We ran r²SCAN+rVV10 on a free-standing (101) slab of tetragonal (P42/nmc) ZrO₂ with 5 cation layers (indexed on a 3.6 × 3.6 × 5.2 Å cell, at -3% biaxial strain, bare) (remark: not checked against measurements) and found that its layer-averaged bond length for cation layer 1 (layer 1 outermost, both faces averaged) is 2.165 Å, its layer-averaged bond length for cation layer 2 (layer 1 outermost, both faces averaged) is 2.158 Å and its layer-averaged bond length for cation layer 3 (layer 1 outermost, both faces averaged) is 2.155 Å.

We ran r²SCAN+rVV10 on an unsupported (110) nanosheet comprising 8 cationic layers of orthorhombic Pca21-HfO₂ (polar axis c, 1×2 cell, bare) (remark: not checked against measurements) and found that its layer-averaged bond length for cation layer 1 (layer 1 outermost, both faces averaged) is 2.061 Å, its layer-averaged bond length for cation layer 2 (layer 1 outermost, both faces averaged) is 2.126 Å, its layer-averaged bond length for cation layer 3 (layer 1 outermost, both faces averaged) is 2.126 Å and its layer-averaged bond length for cation layer 4 (layer 1 outermost, both faces averaged) is 2.131 Å.

We ran r²SCAN+rVV10 on an unsupported (100) nanosheet comprising 8 cationic layers of orthorhombic Pca21-Hf₀.₅Zr₀.₅O₂ (polar axis c, Hf and Zr in alternate planes, in-plane lattice relaxed, with areas as cut, bare, faces named by its polarization as cut) (remark: not checked against measurements; the film left that phase as it relaxed, and what it became depends on the search) and found that its average bond length d_avg in cation layer 1 counted from the face on the positive side of the polarization is 2.068 Å, its average bond length d_avg in cation layer 2 counted from the face on the positive side of the polarization is 2.119 Å, its average bond length d_avg in cation layer 3 counted from the face on the positive side of the polarization is 2.134 Å, its average bond length d_avg in cation layer 4 counted from the face on the positive side of the polarization is 2.133 Å, its average bond length d_avg in cation layer 5 counted from the face on the positive side of the polarization is 2.133 Å and its average bond length d_avg in cation layer 6 counted from the face on the positive side of the polarization is 2.134 Å.

We ran r²SCAN+rVV10 on a free-standing (110) film of 3 cation layers cut from zinc blende (F-43m) AlN (indexed on a 4.4 × 4.4 × 4.4 Å cell, bare) (remark: not checked against measurements) and found that its layer-averaged bond length for cation layer 1 (layer 1 outermost, both faces averaged) is 1.810 Å and its layer-averaged bond length for cation layer 2 (layer 1 outermost, both faces averaged) is 1.890 Å.

We ran r²SCAN+rVV10 on a β-Ga₂O₃ film (C2/m phase, (-201) orientation, free-standing, 6 cation layers) (indexed on a 12.2 × 3.0 × 5.8 Å cell, 2×1 cell, with 1 H2O taken up on each face per 45 Å² cell) (remark: not checked against measurements) and found that its layer-averaged bond length for cation layer 1 (layer 1 outermost, both faces averaged) is 1.916 Å, its layer-averaged bond length for cation layer 2 (layer 1 outermost, both faces averaged) is 1.929 Å and its layer-averaged bond length for cation layer 3 (layer 1 outermost, both faces averaged) is 1.931 Å.